r2SCAN predicts that Li2DyIO6 (#148) has a dNN(I–O) of 1.88 Å, a dNN(Li–O) of 1.96 Å and a dNN(Dy–O) of 2.26 Å.
r2SCAN predicts that D023-vanadium trialuminide has a first-neighbor distance r(Al–Al) of 2.68 Å and a dNN(V–Al) of 2.68 Å.
r2SCAN+U predicts that TlAlVF6 (#74) has a dNN(Al–F) of 1.79 Å, a dNN(V–F) of 2.07 Å and a dNN(Tl–F) of 2.68 Å.
r2SCAN gives YRuCu (#63) a first-neighbor distance r(Ru–Ru) of 2.56 Å, a dNN(Ru–Cu) of 2.62 Å and a dNN(Y–Cu) of 2.70 Å.
r2SCAN+rVV10 predicts that TlYSiS4 (#11) has a dNN(Si–S) of 2.10 Å, a dNN(Y–S) of 2.75 Å and a dNN(Tl–S) of 3.15 Å.
r2SCAN predicts that V2ZnGa (P4/mmm) has a first-neighbor distance r(V–V) of 2.65 Å and a dNN(Zn–Ga) of 2.65 Å.
r2SCAN gives Pd5P2 (#15) a dNN(Pd–P) of 2.31 Å.
r2SCAN predicts that ScHfNi2Sn2 (#156) has a dNN(Ni–Sn) of 2.57 Å, a dNN(Hf–Ni) of 2.68 Å and a dNN(Sc–Ni) of 2.72 Å.
r2SCAN gives Sr2Mg3GaSn4 (P-4m2) a dNN(Mg–Sn) of 2.76 Å, a dNN(Ga–Sn) of 2.87 Å and a dNN(Sr–Mg) of 3.68 Å.
r2SCAN predicts that AgZnScF6 (#163) has a dNN(Sc–F) of 2.03 Å, a dNN(Zn–F) of 2.04 Å and a dNN(Ag–F) of 2.47 Å.
r2SCAN predicts that D019 MoRh3 has a dNN(Mo–Rh) of 2.68 Å.
r2SCAN predicts that Ba3PdIn2 (#15) has a dNN(Pd–In) of 2.77 Å and a dNN(Ba–Pd) of 3.22 Å.
r2SCAN+rVV10 predicts that CaMg5Sb4 (P-3m1) has a dNN(Mg–Sb) of 2.82 Å and a dNN(Ca–Sb) of 3.24 Å.
r2SCAN gives barium zinc fluoride (BaZnF4) (#62) a dNN(Zn–F) of 1.95 Å and a dNN(Ba–F) of 2.65 Å.
r2SCAN predicts that LaCeAg2O2Se2 (P4mm) has a dNN(Ce–O) of 2.37 Å, a dNN(La–O) of 2.39 Å and a dNN(Ag–Se) of 2.77 Å.
r2SCAN gives KBi(CO3)2 (#15) a dNN(C–O) of 1.26 Å, a dNN(Bi–O) of 2.41 Å and a dNN(K–O) of 2.79 Å.
r2SCAN+rVV10 predicts that Fr2KTmCl6 (#225) has a dNN(Tm–Cl) of 2.58 Å, a dNN(K–Cl) of 2.94 Å and a dNN(Fr–Cl) of 3.90 Å.
r2SCAN+rVV10 predicts that Tl3Ca2UTe6 (#12) has a dNN(U–Te) of 3.00 Å, a dNN(Ca–Te) of 3.16 Å and a dNN(Tl–Te) of 3.38 Å.
r2SCAN predicts that Cu6AuSi (#38) has a dNN(Cu–Si) of 2.45 Å, a first-neighbor distance r(Cu–Cu) of 2.51 Å and a dNN(Cu–Au) of 2.59 Å.
r2SCAN predicts that InGa5 (#123) has a first-neighbor distance r(Ga–Ga) of 2.88 Å and a first-neighbor distance r(In–In) of 3.08 Å.
r2SCAN predicts that Ni3Al2 (Fdd2) has a dNN(Ni–Al) of 2.39 Å.
r2SCAN predicts that Rb3TlV2O8 (#164) has a dNN(V–O) of 1.65 Å, a dNN(Tl–O) of 2.24 Å and a dNN(Rb–O) of 2.73 Å.
r2SCAN predicts that La3AuIn2 (P4/mmm) has a dNN(La–Au) of 3.26 Å and a dNN(La–In) of 3.44 Å.
r2SCAN+rVV10 predicts that Rb2NaGaBi2 (#72) has a dNN(Ga–Bi) of 2.84 Å, a dNN(Na–Bi) of 3.21 Å and a dNN(Rb–Bi) of 3.63 Å.